Simulation summary

KNa2ScCl6 in R3 by r²SCAN+rVV10 => valence-band separation Ev1 − Ev2 0.00 eV
C15H16Cl4S2Sn in C2/c, monoclinic by r²SCAN+rVV10 => valence-band separation Ev1 − Ev2 0.18 eV
Ba3GaSe4Cl in Pnma by r²SCAN+rVV10 => valence-band separation Ev1 − Ev2 0.00 eV
Tl2PbZrS4 in C2/c by r²SCAN+rVV10 => valence-band separation Ev1 − Ev2 0.73 eV
Sr2Ga2SiO7 in P21 by r2SCAN => valence-band separation Ev1 − Ev2 0.00 eV
SrTb2S4 in Pnma by r2SCAN => valence-band separation Ev1 − Ev2 0.03 eV
FrAg2AuS2 in C2/m, monoclinic by r²SCAN+rVV10 => valence-band separation Ev1 − Ev2 0.21 eV
BaLuF5 in C2/c by r2SCAN => valence-band separation Ev1 − Ev2 0.00 eV
SrYAgTe2Se in Cmcm by r²SCAN+rVV10 => valence-band separation Ev1 − Ev2 0.00 eV
cadmium metaphosphate (CdP2O6) in Pbca, orthorhombic by r2SCAN => valence-band separation Ev1 − Ev2 0.00 eV
YAuO2 in P63/mmc, hexagonal by r2SCAN => valence-band separation Ev1 − Ev2 0.00 eV
NaLiCu2F8 in I422 by r2SCAN => valence-band separation Ev1 − Ev2 0.02 eV